{"formula": "Ta_1 on Al(100)", "xc": "transition-state theory on RPBE", "remark": "the same calculation in r2SCAN+rVV10 missed its lab check on barriers; the adatom is metastable, as it's lower once it enters or rearranges the surface; the prefactor is assumed, and may be tenfold off", "per-path rate constant for adatom exchange with a surface atom at 25 °C [s⁻¹]": 1.4e+11, "per-path rate constant for adatom exchange with a surface atom at 100 °C [s⁻¹]": 3.8e+11}
{"formula": "a single W adatom on Cu(100) under 3% of biaxial compression", "xc": "transition-state theory on PBEsol with r2SCAN+rVV10's prefactor", "remark": "not checked against measurements; the adatom is metastable, as it's lower once it enters or rearranges the surface; functionals disagree on its spin; the prefactor is assumed, and may be tenfold off", "per-path rate constant for adatom exchange with a surface atom at 25 °C [s⁻¹]": 46, "per-path rate constant for adatom exchange with a surface atom at 100 °C [s⁻¹]": 6500, "per-path rate constant for adatom exchange with a surface atom at 250 °C [s⁻¹]": 1.9e+06, "per-path rate constant for adatom exchange with a surface atom at 400 °C [s⁻¹]": 4.2e+07}